Formula & Symmetry & Case & Functional & Remark & W_sep(with Ti) − W_sep(pure) per Ti atom for rigid cleavage [eV] & Maximum traction under rigid separation (estimated at the r2SCAN peak-traction opening) [GPa] & Peak traction change Δσ_max/σ_max,0 relative to the pure crystal (estimated at the r²SCAN peak opening) [%] \\
\hline
cubic Ir & Fm-3m & cleavage fracture on a (111) plane decorated with Ti_Ir substitutional defects, Ti areal density 3.91 nm⁻², i.e. 1 per 4 in-plane primitive cells, uncharged cell, interlayer spacing 2.22 Å at the cut & RPBE on rescaled r²SCAN geometries & not checked against measurements & 0.53 & 37.6 & 0.9 \\